{"compound": "PtNiNb₂", "space_group": "Pmm2, orthorhombic", "system": "external pressure of 2 GPa", "method": "r2SCAN", "unit-cell edge length a [Å]": 2.742, "unit-cell edge length b [Å]": 4.490, "c [Å]": 4.925, "density ρ [g cm⁻³]": 12.04, "mean nearest-neighbour distance [Å]": 2.724, "Nb-site bond length averaged over the 12 nearest neighbours [Å]": 2.786}
{"compound": "SnGe₂SeTe₂", "space_group": "P-3m1, trigonal", "method": "r2SCAN", "unit-cell edge length a [Å]": 4.227, "c [Å]": 10.39, "density ρ [g cm⁻³]": 6.178, "mean nearest-neighbour distance [Å]": 2.951, "shortest Te nearest-neighbour distance [Å]": 2.981, "d_max from Te to its first coordination shell [Å]": 3.140}
{"compound": "ordered Y₂Se₀.₅Te₂.₅", "space_group": "C2/m, monoclinic", "system": "ε_biax = +1.2% in the (010) plane", "method": "r2SCAN", "unit-cell edge length a [Å]": 19.05, "unit-cell edge length b [Å]": 4.281, "c [Å]": 8.784, "density ρ [g cm⁻³]": 5.124, "mean nearest-neighbour distance [Å]": 3.007, "shortest Se nearest-neighbour distance [Å]": 3.063}
{"compound": "NiGe₄", "space_group": "P3₁21, trigonal", "system": "ε_biax = +2% in the (0001) plane", "method": "r2SCAN", "unit-cell edge length a [Å]": 6.221, "c [Å]": 7.651, "density ρ [g cm⁻³]": 6.783, "mean nearest-neighbour distance [Å]": 2.502, "shortest Ge nearest-neighbour distance [Å]": 2.480, "d_max from Ge to its first coordination shell [Å]": 3.018}
{"compound": "Co₉FeIn₂N₃", "space_group": "P-3m1, trigonal", "method": "r2SCAN", "unit-cell edge length a [Å]": 5.368, "c [Å]": 6.545, "density ρ [g cm⁻³]": 8.722, "mean nearest-neighbour distance [Å]": 2.047}
{"compound": "Ga₂CdZn₃N₂O₄", "space_group": "P1, triclinic", "system": "uniaxially strained by +0.75% along [100]", "method": "r2SCAN", "unit-cell edge length a [Å]": 5.361, "unit-cell edge length b [Å]": 5.627, "c [Å]": 5.681, "density ρ [g cm⁻³]": 6.005, "mean nearest-neighbour distance [Å]": 1.944, "shortest N nearest-neighbour distance [Å]": 1.882}
{"compound": "CuAgSiSSe2", "space_group": "P21", "method": "HSE06", "unit-cell edge length a [Å]": 6.883, "unit-cell edge length b [Å]": 6.317, "c [Å]": 6.889, "density ρ [g cm⁻³]": 4.979, "mean nearest-neighbour distance [Å]": 2.297, "conventional-cell β [deg]": 119.9}
{"compound": "Hg5BeS3Se3", "space_group": "P3m1", "method": "r2SCAN", "unit-cell edge length a [Å]": 4.141, "c [Å]": 20.82, "density ρ [g cm⁻³]": 7.223, "mean nearest-neighbour distance [Å]": 2.476}
{"compound": "NbPt4Se8Te2", "space_group": "P3m1", "system": "at 0.5 GPa", "method": "r²SCAN+D3(BJ)", "unit-cell edge length a [Å]": 3.732, "c [Å]": 27.45, "density ρ [g cm⁻³]": 8.829, "mean nearest-neighbour distance [Å]": 2.558, "shortest Pt nearest-neighbour distance [Å]": 2.508, "d_max from Pt to its first coordination shell [Å]": 2.617}
{"compound": "C₁₈H₄Cl₄As₄S₄", "space_group": "P-1, triclinic", "system": "uniaxially strained by -1.5% along [001]", "method": "r²SCAN+D3(BJ)", "unit-cell edge length a [Å]": 7.156, "unit-cell edge length b [Å]": 8.740, "c [Å]": 9.751, "density ρ [g cm⁻³]": 2.429, "mean nearest-neighbour distance [Å]": 1.454, "shortest C nearest-neighbour distance [Å]": 1.082}
{"compound": "VMo₃WC₅", "space_group": "Amm2, orthorhombic", "method": "r2SCAN", "unit-cell edge length a [Å]": 2.803, "unit-cell edge length b [Å]": 2.901, "c [Å]": 25.04, "density ρ [g cm⁻³]": 9.504, "mean nearest-neighbour distance [Å]": 2.174, "shortest W nearest-neighbour distance [Å]": 2.186}
{"compound": "Tl-2212 (Tl₂Cu₂CaBa₂O₈)", "system": "external pressure of 8 GPa", "method": "r2SCAN", "unit-cell edge length a [Å]": 3.769, "c [Å]": 29.09, "density ρ [g cm⁻³]": 7.864, "mean nearest-neighbour distance [Å]": 2.084, "shortest Ca nearest-neighbour distance [Å]": 2.419, "d_max from Ca to its first coordination shell [Å]": 2.419, "expt.": "Tl2Cu2CaBa2O8 (2212 layered perovskite, I4/mmm) at ambient pressure: a = 3.85, c = 29.3 Å (main phase of sample with nominal composition Tl2Ba2Ca2Cu3O10+x, powder X-ray diffraction); Tl2Cu2CaBa2O8 (2212, I4/mmm) at ambient pressure: density 7.46 g/cm³ (theoretical density of ideal crystal)"}
{"compound": "Sc₆AsN₅", "space_group": "P31m, trigonal", "method": "HSE06", "unit-cell edge length a [Å]": 6.337, "c [Å]": 5.441, "density ρ [g cm⁻³]": 3.638, "mean nearest-neighbour distance [Å]": 2.128, "shortest As nearest-neighbour distance [Å]": 2.566, "d_max from As to its first coordination shell [Å]": 2.765}
{"compound": "Cu₇Ag₂", "space_group": "Immm, orthorhombic", "method": "PBEsol", "unit-cell edge length a [Å]": 2.681, "unit-cell edge length b [Å]": 3.379, "c [Å]": 25.02, "density ρ [g cm⁻³]": 9.677, "mean nearest-neighbour distance [Å]": 2.530}
{"compound": "IrSbTe", "space_group": "Pmn2₁, orthorhombic", "method": "r2SCAN", "unit-cell edge length a [Å]": 4.071, "unit-cell edge length b [Å]": 5.319, "c [Å]": 6.436, "density ρ [g cm⁻³]": 10.52, "mean nearest-neighbour distance [Å]": 2.637, "expt.": "IrSbTe (pyrite type, P213): density 11.2 g/cm³ (298 K, ordered, X-ray density)"}
{"compound": "Nb6MoRu", "space_group": "Fmmm", "method": "r2SCAN", "unit-cell edge length a [Å]": 6.458, "unit-cell edge length b [Å]": 6.460, "c [Å]": 13.07, "density ρ [g cm⁻³]": 9.189, "mean nearest-neighbour distance [Å]": 2.791}